Computed values

* Sr2Pb2CuFeO6 [Pnc2]: r2SCAN+U ρ 7.16 g/cm³, energy relative to competing phases 2 meV atom⁻¹
* BaPd2Cd [Pmmn]: r2SCAN+rVV10 plasma frequency along the a axis 5.31 eV, ħω_p,b 3.80 eV, ωp (E ∥ c) 2.33 eV, maximum directional plasma frequency ωp,max 5.31 eV
* grossite calcium dialuminate: r2SCAN0 optical dielectric constant 2.54, lowest Γ-point optical vibrational wavenumber 111 1/cm, highest Γ-point phonon frequency including LO–TO splitting 1035 1/cm
* MgCd2O3 [Cmc21]: phonons at Γ and the response to a field (r2SCAN) εs (AMSET input) 8.7, effective polar optical phonon energy 60 meV
* MgNiIr [P4322]: DFT (r2SCAN) modulus of rigidity (G) 80 GPa, elastic modulus 208 GPa
* Mn4FeGe [C2/m], no spin: DFT (r2SCAN) ρ 8.90 g/cm³, cohesive energy Ec 3.10 eV/atom, density of states at the Fermi energy 1.138 per eV per atom
* ordered Mg1.5Zn0.5Au(11-20) [P-3m1]: DFT (r2SCAN) work function Φ 3.98 eV
* Na2HgF6 [Pnnm]: DFT (r2SCAN) ρ 4.53 g/cm³, energy relative to competing phases 5 meV atom⁻¹, cohesive energy Ec 2.80 eV/atom